Computed values

- polar dissociation of an isolated CHF₂Cl molecule to CHFCl⁺ and F⁻ by electron impact: CCSD(T)//ωB97X-D3(BJ) (remark: not checked against measurements) thermochemical threshold at 0 K 10.11 eV
- Ni₃Sn₄ intermetallic (C2/m, No. 12), r2SCAN structure, axes b < c < a: HSE06 + Boltzmann transport with a constant mean free path (remark: not checked against measurements) Δρ_⊥/ρ_0 (orbital, averaged over three axes, Bλ = 100 T·nm) 1.6 %, Δρ_⊥/ρ_0 (orbital, averaged over three axes, Bλ = 1000 T·nm) 45 %, longitudinal orbital MR (three-axis average, field × mean free path = 100 T nm) 0.88 %, longitudinal orbital MR (three-axis average, field × mean free path = 1000 T nm) 24 %
- wurtzite Ga0.75Sc0.25N with Lu on 12.5% of the cation sites, stress-free, one quasi-random Ga30Sc12Lu6N48 cell, single domain: r²SCAN (remark: not checked against measurements) piezoelectric stress coefficient e33 2.10 C/m², piezoelectric stress coefficient e31 -0.59 C/m², piezoelectric stress coefficient e15 -0.21 C/m², thin-film piezoelectric stress constant e31,f (clamped) -1.86 C/m²
- a-InGaZnO (In:Ga:Zn = 5:1:3), In atom (bonded to 5 O; 3.78 Å from the defect) at interstitial H (charge -1; as H on metal; nearest metals In at 1.9 Å, In at 2.1 Å, Ga at 2.2 Å, Zn at 3.0 Å and Zn at 3.1 Å): LAK on r²SCAN geometries (remark: such values missed their lab check, which had only other elements; a learned potential made the glass; usually not the lowest form at this charge) C_Q(¹¹⁵In) 225 MHz
- an isolated pair of neutral N and Pt atoms, lowest electronic state found, relative to the separate atoms: scalar-relativistic MP2 (remark: not checked against measurements; lacks spin-orbit coupling, which matters here) interaction energy at a separation of 0.8 Å 141.2 eV, interaction energy at a separation of 0.9 Å 79.25 eV, interaction energy at a separation of 1 Å 43.80 eV, interaction energy at a separation of 1.1 Å 22.83 eV, interaction energy at a separation of 1.2 Å 10.22 eV, interaction energy at a separation of 1.3 Å 2.750 eV
- substitutional Li on the Ru site in amorphous Ru₅₀Ta₅₀, mean over sites: r²SCAN (remark: this method missed its lab check; a learned potential made the glass; only 1 site gave a value; sites were chosen for an easy hop of the host's atom) vacancy-hop activation energy relative to Ru self-diffusion (migration barrier difference minus binding energy) -0.60 eV
- α-Al₂O₃, substitutional hydrogen on the oxygen site, charge -1, H relaxed off the site, like an interstitial beside a vacancy, no free-carrier scattering, 1e20 defects/cm³: PBEsol (partly with r²SCAN force constants) + T-matrix and Boltzmann transport (remark: the same calculation in r2SCAN missed its lab check on dopants that give free carriers) mean phonon-defect scattering rate at 2 THz (mass perturbation only) 0.023 ns⁻¹, mean phonon-defect scattering rate at 3 THz (mass perturbation only) 0.11 ns⁻¹, mean phonon-defect scattering rate at 4 THz (mass perturbation only) 0.32 ns⁻¹, mean phonon-defect scattering rate at 6 THz (mass perturbation only) 1.4 ns⁻¹, mean phonon-defect scattering rate at 8 THz (mass perturbation only) 2.6 ns⁻¹, mean phonon-defect scattering rate at 12 THz (mass perturbation only) 14 ns⁻¹
- gaseous CH3NCNCH3, 10 Pa in 100 Pa of N2: unimolecular rate theory on CCSD(T)//PBE0-D3(BJ) (remark: the same calculation in ωB97M-V missed its lab check on main-group rates; faster routes may be missing) upper bound on the total one-step unimolecular decomposition rate constant, as log10(k/s⁻¹), at 100 °C -21.5, upper bound on the total one-step unimolecular decomposition rate constant, as log10(k/s⁻¹), at 200 °C -13.1, upper bound on the total one-step unimolecular decomposition rate constant, as log10(k/s⁻¹), at 300 °C -7.6, upper bound on the total one-step unimolecular decomposition rate constant, as log10(k/s⁻¹), at 400 °C -3.8, conservative (lower-bound) decomposition temperature, total one-step unimolecular rate of 0.01 s⁻¹ 465 °C
- a-InGaZnO₄ (low density, 5.53 g/cc), H atom (neighbours Ga at 1.60 Å (which has 3 O), In at 2.15 Å (5 O); nearest O at 2.61 and 2.71 Å) at an O vacancy holding one H (charge +1; as H on metal; the missing O was bonded to 1 In and 2 Ga; nearest metals Ga at 1.7 Å, In at 2.2 Å, Ga at 2.5 Å, Zn at 3.0 Å and Ga at 3.5 Å): HSE06 on r²SCAN geometries (remark: such values missed their lab check, which had only other elements; a learned potential made the glass) NQCC C_Q for ²H 0.071 MHz, quadrupolar asymmetry 0.21
- reaction Cu(iPr-amd)* → Cu* + iPr-amd* on Al-terminated θ-CuAl2(001), iPr-amd: N,N'-diisopropylacetamidinate: harmonic transition-state theory on r²SCAN+rVV10//rev-vdW-DF2 (remark: the same calculation in rev-vdW-DF2 missed its lab check on barriers; the saddle has no imaginary mode on a rigid slab) log10 k_f(200 °C) in s⁻¹ 4.6, log10 k_f(300 °C) in s⁻¹ 6.0, log10 k_f(400 °C) in s⁻¹ 7.0, log10 of the reactive sticking coefficient at 300 °C 0.0
- oxygen replacing one host atom in the outermost plane of the copper (111) surface, O relaxes off the site: rev-vdW-DF2 h_O above the clean-surface top atomic plane 0.11 Å, O offset from the lattice site 1.00 Å, O–Cu NN distance 1.89 Å, net Bader charge of O -0.97 e, max. host atom displacement 0.34 Å
- a-InGaZnO (In:Ga:Zn = 5:1:6), 13 non-hydroxyl O atoms (those within 4 Å of the defect) at interstitial H (charge -1; as a hydroxyl; nearest metals In at 2.5 Å, In at 2.6 Å, Zn at 2.6 Å, Zn at 2.7 Å and In at 2.9 Å): r²SCAN (remark: not checked against measurements; a learned potential made the glass; it may ionize in a larger cell; metals trap two of the electrons, and in HSE06 such forms are almost never as stable as charge +1; includes a lasting rearrangement of the glass; without the cell's charged background, about 0.2 eV higher per unit of positive charge) average O 1s XPS binding-energy shift (initial-state approximation, referenced to the same atoms without the defect) -0.07 eV
- isolated neutral Be–O atom pair, lowest electronic state found, positive if the O end is positive: scalar-relativistic r²SCAN dipole moment at R = 0.25 Å 5.24 D, dipole moment at R = 0.3 Å 5.00 D, dipole moment at R = 0.35 Å 4.84 D, dipole moment at R = 0.4 Å 4.78 D, dipole moment at R = 0.45 Å 4.79 D, dipole moment at R = 0.5 Å 4.91 D
- gaseous Sn(SH)4⁺, doublet, cation of: tetrakis(sulfanyl)tin: ωB97X-D3(BJ) zero-point energy 1.050 eV
- a-In-Ga-O (cation ratio In:Ga = 1:5), In atom (neighbours O at 2.11, 2.12, 2.15, 2.20 and 2.58 Å; nearest metal Ga at 2.93 Å; 2.09 Å from the defect) at an O vacancy holding one H (charge 0; as H on metal; the missing O was bonded to 1 In and 2 Ga; nearest metals Ga at 1.9 Å, In at 2.1 Å, Ga at 2.1 Å, Ga at 3.1 Å and Ga at 3.6 Å): LAK on r²SCAN geometries (remark: a learned potential made the glass; this form is never the stable one in HSE06) l = 0 component of the spin population in the atom's PAW augmentation sphere 0.054 electrons, p contribution to the atom's net spin in its projector augmented-wave (PAW) sphere 0.044 electrons, d-orbital spin population in the atom's PAW sphere 0.009 electrons
- a-InGaZnO (In:Ga:Zn = 4:1:1), O atom (bonded to 2 In and 2 Zn; 2.97 Å from the defect) at an O vacancy holding one H (charge +1; as H on metal; the missing O was bonded to 3 In and 1 Zn; nearest metals In at 2.0 Å, In at 2.2 Å, Zn at 2.3 Å, In at 2.4 Å and Zn at 3.2 Å): HSE06 on r²SCAN geometries (remark: such values missed their lab check; a learned potential made the glass) C_Q(¹⁷O) 2.04 MHz